Calculated properties

MACE-MPA-0 (machine-learned potential) gives Al5N2P2As in Cm a Hill-averaged shear modulus G_H of 45.70 GPa and an E_Hill of 119.9 GPa.

MACE-MPA-0 (machine-learned potential) predicts that ZnAu2O4 in I4_1/amd (remark: without LO-TO splitting) has a highest optical phonon frequency at Γ of 611 cm⁻¹.

DFT (PBEsol) predicts that FeCoPdCu in Pmmm (-3% biaxial strain in the (001) plane) has a lattice parameter a of 3.378 Å, a lattice constant b of 3.530 Å, a lattice parameter c of 3.930 Å, a mass density of 10.09 g cm⁻³, a mean nearest-neighbour distance of 2.443 Å and a shortest Pd–X distance (X in the first shell) of 2.443 Å.

r2SCAN meta-GGA predicts that BiCuF4 in R-3m (remark: doubtful) has a harmonic average of the effective mass of holes over crystal directions of 6.664 m_0.